{"compound": "ScHgGaO4", "space_group": "R3m", "system": "(11-20)-oriented surface, 5.0 Å thin film", "method": "PBE", "E_vac − E_VBM [eV]": 6.29}
{"compound": "CdInAlS4", "system": "ultrathin sheet", "method": "r2SCAN+D4", "remark": "doubtful", "E_vac − E_VBM [eV]": 5.52}
{"compound": "tetragonal LaOBiS2", "system": "ultrathin sheet, N = 2 layers", "method": "PBE+D3(BJ)", "E_vac − E_VBM [eV]": 5.16}
{"compound": "Ga5PAs2Sb2", "space_group": "R3m", "system": "(11-20) surface, 6.2 Å film", "method": "LAK", "E_vac − E_VBM [eV]": 5.08}
{"compound": "CdMgTe2", "space_group": "P3m1", "system": "(11-20)-oriented surface, 6.9 Å thin film", "method": "LDA", "E_vac − E_VBM [eV]": 5.76}
{"compound": "InAl2Sb3", "space_group": "P3m1", "system": "(11-20)-oriented surface, 6.6 Å thin film", "method": "LDA", "E_vac − E_VBM [eV]": 5.02}
{"compound": "Al3P2As", "space_group": "P3m1", "system": "(11-20)-oriented surface, 5.9 Å thin film", "method": "LDA", "E_vac − E_VBM [eV]": 5.66}
{"compound": "CsLaNF", "space_group": "R3m", "system": "(11-20) surface, 3.9 Å film", "method": "PBE0@PBE", "E_vac − E_VBM [eV]": 3.26}
{"compound": "Ga6TeSe5", "system": "ultrathin sheet", "method": "LDA", "remark": "doubtful", "E_vac − E_VBM [eV]": 5.77}
{"compound": "indium antimonide (InSb)", "system": "(110) slab, slab thickness of about 9 Å", "method": "HSE06@PBE", "E_vac − E_VBM [eV]": 4.82}
{"compound": "HfTiC2", "space_group": "R-3m", "system": "(10-10)-oriented surface, 3.7 Å thin film", "method": "PBE", "E_vac − E_VBM [eV]": 3.83}
{"compound": "WMoS4", "space_group": "Pmmn", "system": "ultrathin sheet, 1-layer slab", "method": "PBE+D3(BJ)", "E_vac − E_VBM [eV]": 5.81}